First-principles data

DFT (r2SCAN) predicts that CGe2Sn7 (R3m, #160) has an electronic DOS in a window of about ±0.2 eV centered on the Fermi energy of 0.167 states/eV per atom.
LAK gives RuRh4Al5 (P4/m) a computed energy gap of 0.00 eV.
rVV10 gives Hf2NbSe6 (R-3) an electronic DOS in a window of about ±0.2 eV centered on the Fermi energy of 0.518 states/eV per atom, a Voigt–Reuss–Hill shear modulus of 24.46 GPa, a Young's modulus (Voigt–Reuss–Hill average) of 60.39 GPa, a C11 of 110.6 GPa, a C12 of 23.90 GPa and a C13 of 13.14 GPa.
DFT-PBEsol predicts that CoCuAl2 (P4/mmm) (on the lattice of TiCuAl2) has an intraband plasma energy for polarisation parallel to the c axis of 6.369 eV, a mean ρ0 × λ over crystal directions of 9.448 10⁻¹⁶ Ω m² and a ρλ figure of merit for c-axis transport of 7.331 10⁻¹⁶ Ω m².
DFT-PBEsol predicts that K3AlP2 (potassium aluminum phosphide) (Ibam, #72) has a directionally averaged hole effective mass (harmonic mean) of 1.035 m_0, a Voigt–Reuss–Hill shear modulus of 13.45 GPa, a Young's modulus (Voigt–Reuss–Hill average) of 33.68 GPa, a Hill-averaged Poisson ratio of 0.253 and a longitudinal wave speed cL in a polycrystal of 4.493 km s⁻¹.
DFT-PBEsol gives the Ta-Zr compound TaZr2 (P6/mmm, #191) a C13 of 67.55 GPa, a C33 of 280.2 GPa, a C44 of 24.28 GPa, a Hill-averaged Poisson ratio of 0.370, a longitudinal wave speed cL in a polycrystal of 4.256 km s⁻¹ and a shear sound speed (polycrystalline) of 1.933 km s⁻¹.
DFT (LDA) predicts that the Zn-Cu-Al compound Zn2CuAl3 (P-3m1, #164) has a computed energy gap of 0.00 eV.
DFT-PBEsol gives GeInKO6Si (C2, #5) a computed energy gap of 3.00 eV.